First-principles data

compound	symmetry	case	method	remark	result
tetragonal hafnium oxide (HfO₂)	#137	Nb_Hf	HSE06	-	(0/+) CTL above the VBM 3.84 eV; (0/+) CTL below the CBM 2.53 eV; (-/0) CTL above the VBM 4.34 eV; (-/0) CTL below the CBM 2.03 eV
RbCu2VS4	Ama2	Dy on Cu's site, site 4b at 0.25 0.4 0.25	DD-RSH-CAM	further charges may be stable; 4f levels left out	(+/2+) CTL above the VBM 0.05 eV; (+/2+) CTL below the CBM 3.01 eV; (0/+) CTL above the VBM 2.67 eV; (0/+) CTL below the CBM 0.40 eV
orthorhombic barium zinc fluoride (BaZnF₄)	#36	Hᵢ	DD-RSH-CAM	-	(-/+) CTL above the VBM 7.86 eV; (-/+) CTL below the CBM 3.32 eV
monoclinic ordered In₀.₇₅Al₀.₂₅N	#8	Sn_In, Wyckoff site 2a, x = 0.49, y = 0, z = 0.49	DD-RSH-CAM	-	(0/+) CTL above the VBM 1.52 eV; (0/+) CTL below the CBM 0.01 eV
wurtzite GaN	#186	P_N–As_N complex	r²SCAN	-	(+/2+) CTL above the VBM 0.34 eV; (0/+) CTL above the VBM 0.59 eV
β-GaSe	-	Hᵢ	HSE06	-	(-/+) CTL above the VBM 0.90 eV; (-/+) CTL below the CBM 0.98 eV
tetragonal Zr₃SiO₈	#121	Al_Zr, 4d site at (0, 0.5, 0.25)	HSE06	further charges may be stable	(-/+) CTL above the VBM 0.73 eV; (-/+) CTL below the CBM 4.93 eV
rhombohedral platinum sulfide (PtS₂)	#166	As_S	HSE06	-	(0/+) CTL above the VBM 0.19 eV; (0/+) CTL below the CBM 1.57 eV; (-/0) CTL above the VBM 0.72 eV; (-/0) CTL below the CBM 1.04 eV
orthorhombic RbMoO₃(IO₃)	#33	C_O, Wyckoff site 4a, x = 0.06, y = 0.52, z = 0.97	r²SCAN with HSE06 band edges	further charges may be stable	(2+/4+) CTL above the VBM 2.25 eV; (2+/4+) CTL below the CBM 1.50 eV; (0/2+) CTL above the VBM 2.85 eV; (0/2+) CTL below the CBM 0.90 eV
SrCaSn	Pnma	La on Ca's site	HSE06	-	(0/+) CTL above the VBM 0.67 eV; (0/+) CTL below the CBM 0.00 eV
tetragonal sodium praseodymium oxide (NaPrO₂)	#141	V_O	DD-RSH-CAM	further charges may be stable; 4f levels left out	(+/2+) CTL above the VBM 3.72 eV; (+/2+) CTL below the CBM 2.58 eV; (0/+) CTL above the VBM 4.88 eV; (0/+) CTL below the CBM 1.42 eV
4H-SiC	-	N_C–C_Si complex	r²SCAN	-	(0/+) CTL above the VBM 1.36 eV; (-/0) CTL above the VBM 2.48 eV
ceria (CeO2)	Fm-3m	interstitial Al	DD-RSH-CAM	-	(2+/3+) CTL above the VBM 3.25 eV; (2+/3+) CTL below the CBM 1.70 eV
Ga7AlAs8	F-43m	C on As's site, site 16e at 0.38 0.38 0.38	r²SCAN with HSE06 band edges	-	(-/0) CTL above the VBM 0.04 eV; (-/0) CTL below the CBM 1.43 eV
triclinic scandium niobium oxide (Sc₁₁Nb₃O₂₄)	#1	V_Sc, Wyckoff site 1a, x = 0.02, y = 0.8, z = 0.68	HSE06	-	(2+/3+) CTL above the VBM 0.58 eV; (2+/3+) CTL below the CBM 4.21 eV; (+/2+) CTL above the VBM 1.30 eV; (+/2+) CTL below the CBM 3.50 eV; (0/+) CTL above the VBM 1.39 eV; (0/+) CTL below the CBM 3.41 eV
orthorhombic CaSiN₂	#61	V_Ca, Wyck. 8c, x/a = 0.24, y/b = 0.51, z/c = 0.57	r²SCAN with HSE06 band edges	-	(2-/-) CTL above the VBM 0.83 eV; (2-/-) CTL below the CBM 3.91 eV